freestanding HfO<sub>2</sub> membrane with (-101) faces and 8 cation layers, derived from the monoclinic P21/c polymorph, with 3 NH3 taken up on each face per 35 Å² cell
functional: r²SCAN on r²SCAN+rVV10 geometries
remark: not checked against measurements
specific surface energy (mean of both faces, relative to the crystal and free NH3 at 0 K): 0.28 J/m^2
ΔE vs. bulk m-phase (P21/c) and free NH<sub>3</sub> at 0 K: 76.3 meV per cation

Ge4Se3S [P-1], N on Se's site, an ordered alloy, on the 2i site with 3 Ge neighbours at a mean 2.56 Å
functional: DD-RSH-CAM
remark: this charge state isn't settled
d<sub>NN</sub>(N–Ge) at q = +1: 1.91 Å
displacement of N from the lattice site in charge state +1: 0.61 Å

Al<sub>3</sub>Sc [Pm-3m, no. 221], diffusion of interstitial bromine, at rest Br takes a site of Al and pushes that atom out, under 1 bar each of HBr and H2, as if the solution stayed dilute and no compound formed
functional: r²SCAN+rVV10 + harmonic transition-state theory on rescaled r²SCAN geometries and vibrations
remark: not checked against measurements; the small cell strains the saddle, raising its energy
log₁₀[Φ/(atoms m⁻¹ s⁻¹)] at 100 °C: -66.3
log₁₀[Φ/(atoms m⁻¹ s⁻¹)] at 400 °C: -29.2
log₁₀[Φ/(atoms m⁻¹ s⁻¹)] at 800 °C: -11.9

monolayer of MoS2, then modified (added O: 11.5 per nm²), recoil ejection of SO2 from the surface, kick along the outward normal to the group SO2 as a whole, which has 2 S-O bonds to the surface and whose S lies 3.55 Å below the highest atom, 1.40 nm² cell at 0 K, one trajectory after a recoil of 2.747 eV, the departing fragment being the kicked atoms with any ligands that hung on them, less any that have broken away
functional: r²SCAN molecular dynamics
remark: may be off, as the trajectory didn't conserve energy well
kinetic energy associated with the fragment's normal velocity at 377.03 fs: 0.13 eV

reaction MoO2(acac)2* → MoO2(acac)* + acac* on Mo(321) precovered with 9.0 NH per nm², 1.67 nm² cell, acac: acetylacetonate
functional: r²SCAN+rVV10//rev-vdW-DF2
remark: the same calculation in rev-vdW-DF2 missed its lab check on clean surfaces' barriers; the layer rearranges into a higher form than its reference, and a lower one may exist; the barrier may be far too high, as the path may not begin at the reactant's lowest pose; the surface itself rearranges; the search may have missed a lower arrangement of the layer; only an estimate, as no saddle converged
forward barrier E<sub>a</sub>,fwd, referenced to the adsorbed reactant: 1.40 eV

hydroxylated wurtzite ZnO(0001) surface with 5.6 OH per nm² in bridge sites, O atom (in C3H9O3Sn; bonded to C and Sn; one of 2 alike) of the adsorbed product of the step O-H* + Sn(OMe)4 → O-Sn(OMe)3* + MeOH, coverage 0.92 per nm²
functional: r²SCAN+rVV10
remark: the slab has an unscreened polarization field; the product may have lower forms
length of the O–C bond: 1.40 Å
length of the O–Sn bond: 2.04 Å
z coordinate relative to the highest non-hydrogen atom of the slab without adsorbate: 1.7 Å

aqueous-phase scission of the germanium–silicon bond in GeH<sub>2</sub>F-SiH<sub>3</sub> (a molecular model for SiGe) by HF, 3 further explicit waters, etchant at 1 mol/L, direct path with no adduct
functional: LC-ωPBE-D3(BJ)/SMD//B3LYP-D4
remark: this method missed its lab check; the change with temperature is unreliable; ωB97M-V's barriers for Ge and SiGe are far above those from measured etch rates
decadic logarithm of the Eyring–Polanyi rate per bond in s⁻¹ at 80 °C with etchant at 1 mol dm⁻³: -13.4

4H-SiC, boron–vacancy defect pair (B<sub>C</sub>–V<sub>Si</sub>), on the hexagonal site of Si and the quasi-cubic site of C, net spin 1 μB at charge 0 and 2 μB at charge -1, in a metastable form at charge 0
functional: r²SCAN
remark: the same atoms are lower as another defect; may be a broken-symmetry spin state; such values missed their lab check
ΔE<sub>rel</sub> at q = 0, initial geometry q = -1: 0.22 eV
Huang-Rhys parameter for charge state 0, from the relaxed geometry of charge state -1: 3.7
effective vibrational quantum ħΩ at charge 0 along the generalized coordinate Q between charge states 0 and -1: 44 meV
ΔE<sub>rel</sub> at q = -1, initial geometry q = 0: 0.23 eV
Huang-Rhys parameter for charge state -1, from the relaxed geometry of charge state 0: 4.0
effective vibrational quantum ħΩ at charge -1 along the generalized coordinate Q between charge states 0 and -1: 45 meV

Ga<sub>2</sub>O<sub>3</sub> in the amorphous phase, O atom (bonded to 3 Ga at 1.85 to 2.02 Å), defect-free, quenched sample 5
functional: HSE06 on r²SCAN geometries
remark: such values missed their lab check; a learned potential made the glass
¹⁷O quadrupolar coupling constant C_Q: 6.21 MHz

amorphous indium gallium zinc oxide with an atomic ratio of In:Ga:Zn = 2:3:1, Ga atom (bonded to 4 O; 3.01 Å from the defect) at interstitial H (charge -1; as H on metal; nearest metals Ga at 1.6 Å, Ga at 2.3 Å, Ga at 2.5 Å, Ga at 2.7 Å and Ga at 3.0 Å)
functional: LAK on r²SCAN geometries
remark: such values missed their lab check; a learned potential made the glass; usually not the lowest form at this charge; the sign means little, as η is near 1
C_Q(⁷¹Ga): 8.3 MHz

Cl/Si<sub>0.5</sub>Ge<sub>0.5</sub>(100)-(2×1) with two Cl per dimer, one on each atom, C atom (in C4H10AlO; bonded to H, O and 2 C) of reacted AlMe2(OiPr) (split into C4H10AlClO (with Cl from the slab, with no bond to the surface) and CH3 (on Ge)), coverage 0.82 per nm²
functional: PBEsol ΔSCF on r²SCAN+rVV10 geometries
remark: not checked against measurements; one random arrangement of the alloy; other products may be lower
C 1s core-level shift with respect to C bound to H, O and 2 C in gas-phase dimethylaluminum isopropoxide: -0.72 eV

Bi segregated to a substitutional site at the Σ5 (210)[001] STGB in fcc Al, one Bi atom per 0.18 nm² of boundary, pulled along its normal at 0 K with the lateral lattice held, 32-site bicrystal 4.0 Å across at its narrowest with boundaries 15 Å apart, strain counted from the clean bicrystal's length, tension positive
functional: RPBE
remark: not fully relaxed
tensile stress at 21% strain: 3.3 GPa
tensile stress at 24% strain: 2.3 GPa

diamond cubic Si [Fd-3m], W on Si's site, charge -1, spin 1/2, about D2d symmetry, nucleus: Si with 4 Si at 2.35 to 2.36 Å, 7.71 Å from the atom with the most spin, mean of 4 alike
functional: HSE06
remark: the isotropic part lacks core polarization
²⁹Si principal hyperfine coupling constant (smallest in magnitude): -2.22 MHz
²⁹Si A-tensor principal component of second-largest magnitude: -2.36 MHz
²⁹Si HF tensor principal value A<sub>ii</sub> (largest in magnitude): -2.73 MHz

otherwise clean GaAs(110), reaction C(CH3)3* → H* + CH2C(CH3)2(g) (β-hydride elimination; the group's β H atom goes to the Ga atom that bore the alkyl) at two bonded surface atoms (Ga-C(CH3)3 and bare As), 1.35 nm² cell
functional: RPBE//r²SCAN+rVV10
remark: not checked against measurements; a higher saddle may lie on the way; a lower path may exist; the saddle covers only a later part of the step; the surface rearranged as it relaxed
activation energy barrier (E<sub>a</sub>): 0.71 eV

clean Ir(111) surface, W atom (bonded to O and 4 Cl, and to 2 Ir of the surface) of intact adsorbed WOCl4, coverage 0.98 per nm²
functional: RPBE ΔSCF on r²SCAN+rVV10 geometries
remark: not checked against measurements; partly dissociated, with a bond stretched by over 18%; at best metastable, as a reacted form is lower; less sure for a transition metal in a compound
work-function-corrected W 4f7/2 binding-energy shift (φ of the adsorbate-free surface added) relative to W coordinated by O and 4 Cl in the free WOCl<sub>4</sub> molecule: -4.18 eV

slab of GaN with Si<sub>3</sub>N<sub>4</sub>-covered polar faces, N atom (bonded to 3 Si at 1.72 to 1.79 Å; 4.8 Å from the defect's centre; 5.3 Å into the amorphous Si3N4 from the interface at the N face (000-1) of GaN) at an N vacancy (charge +1; 5.1 Å into the amorphous Si3N4 from the interface at the Ga face (0001) of GaN) in a stack
functional: HSE06 ΔSCF
remark: atoms' shifts narrowly missed their lab check; one small model of the interface; includes a wider rearrangement of the stack; atoms move off their sites; a lower structure may be missing
ΔBE (N 1s, same atom, with defect minus without): 0.12 eV